Computed values

iridium monosilicide [Pnma], Ti_{i} diffusion, cell setting with b < a < c / r²SCAN / Bader charge on Ti at the saddle point 1.53 e / transition-state titanium magnetic moment 0 μB / relaxation volume ΔV_rel at the transition state 20.6 Å3 / nearest titanium-iridium distance at the transition state 2.40 Å / nearest titanium-silicon distance at the transition state 2.55 Å
Ru(0001)-(2×2) with 0.25 ML of O in hcp sites, Ti atom (in Br3Ti; bonded to 3 Br, and to O and 2 Ru of the surface) of reacted TiBr4 (split into Br3Ti (on O and Ru) and Br (on Ru)), adsorbed at a surface density of 0.99 × 10¹⁴ per cm² / r²SCAN on r²SCAN+rVV10 geometries (remark: other products may be lower) / ground-state q_Bader(Ti) 1.82 e / final-state partial charge on Ti from Bader analysis, including the charge of the core hole 1.47 e / core-hole-induced increase in the adsorbate's Bader electron count (overestimates CT) 1.20
clean (001)-oriented C54 TiSi2 surface, surface Ti atom (bonded to 6 Si, and to O, Cl and Mo of the adsorbate; 0.1 Å above the adsorbate-free surface's top heavy atom) beside reacted MoOCl4 (split into Cl2Mo (on Si and Ti), O (on Si and Ti) and 2 × Cl (on Ti)), adsorbed at a surface density of 0.64 × 10¹⁴ per cm² / r²SCAN on r²SCAN+rVV10 geometries (remark: the thin slab distorts; the surface is metastable, as it has a lower form; other products may be lower) / ground-state q_Bader(Ti) 1.44 e / final-state partial charge on Ti from Bader analysis, including the charge of the core hole 1.04 e
2H-molybdenum disulfide [P63/mmc], Se–Ti defect pair (Se_{S}–Ti_{Mo}), 2H polytype, at the measured lattice, charge -2, atom: Ti with 5 S at 2.40 Å and 1 Se at 2.52 Å, part of the defect / r²SCAN / Ti Bader charge q (ground state) 1.57 e
clean (0001) surface of titanium, surface Ti atom (bonded to H and 9 Ti, and to O of the adsorbate; level with the adsorbate-free surface's top heavy atom) beside reacted MeOH (split into CH3O (on Ti) and H (on Ti)), adsorbed at a surface density of 0.84 × 10¹⁴ per cm² / r²SCAN on r²SCAN+rVV10 geometries (remark: other products may be lower) / ground-state q_Bader(Ti) 0.56 e / final-state partial charge on Ti from Bader analysis, including the charge of the core hole -0.15 e
monoclinic HfO2 [P21/c], Si on Hf's site next to Ti on Hf's site, charge 0, atom: Ti with 6 O at 1.83 to 2.28 Å, part of the defect / r²SCAN / Ti Bader charge q (ground state) 2.29 e
monoclinic HfO2(001) slab confined between the (001) faces of two Ti3AlC electrodes, Ti atom (bonded to 1 N at 2.08 Å, 1 O at 2.47 Å and 4 Al at 2.73 to 3.03 Å; bonded to the added N; in the electrode's outer plane) at N on C's site (2.1 Å into the electrode from the electrode's outer plane) in a stack / r²SCAN (remark: one small model of the interface; the stack's own moments are left out) / q_Bader(Ti) in the ground state 1.01 e
pristine TiN (100) facet, surface Ti atom (bonded to 5 N, and to C of the adsorbate; 0.1 Å below the adsorbate-free surface's top heavy atom; one of 4 alike) beside intact adsorbed CoCp(CO)2, adsorbed at a surface density of 0.86 × 10¹⁴ per cm² / r²SCAN on r²SCAN+rVV10 geometries (remark: partly dissociated, with a bond stretched by over 18%) / ground-state q_Bader(Ti) 1.84 e / final-state partial charge on Ti from Bader analysis, including the charge of the core hole 1.47 e
amorphous Ta2O5 between TiN(001) electrodes with 5.2 more O per nm², Ti atom (bonded to 3 O at 1.82 to 2.17 Å and 2 N at 2.09 to 2.21 Å; bonded to the added O; 1.0 Å outside the electrode's outer plane) at interstitial O (1.8 Å into the amorphous Ta2O5 from the electrode's outer plane) in a stack / r²SCAN (remark: one small model of the interface; includes a wider rearrangement of the stack) / q_Bader(Ti) in the ground state 2.17 e
extra Ti atom in amorphous fluorosilicate glass (SiOF) with 7% F, charge: 0, configurational average over supercells / r²SCAN (remark: the glass is a bond-switching model) / Bader charge on the titanium (Ti) atom before migration 1.46 e / net spin moment at the start of migration 2 μB / first-neighbor distance of Ti at the starting point of the migration path 1.84 Å / glass strain energy at the initial minimum of the migration path 8.36 eV
OsAl [Pm-3m], Ti diffusion via vacancies, Al-site substitutional–vacancy pair, vacancy also on the Al site / r²SCAN (remark: in the lowest pair an atom of Os has filled the Al vacancy and left its own site empty) / Bader charge on Ti in the most stable configuration 1.55 e / m_Ti, lowest-energy state 0 μB / relaxation volume in the lowest-energy state 1.6 Å3 / shortest Ti-Os distance in the lowest-energy state 2.60 Å / shortest Ti-Al distance in the lowest-energy state 2.96 Å
4H-silicon carbide, Cl–Ti defect pair (Cl_{C}–Ti_{Si}), 4H polytype, charge +3, on the C site with 4 Si at 1.89 Å and the Si site with 4 C at 1.88 to 1.89 Å, atom: Ti with 4 C at 1.96 to 2.18 Å, 1 Cl at 2.53 Å and 3 Si at 2.59 Å, part of the defect / r²SCAN / Ti Bader charge q (ground state) 1.71 e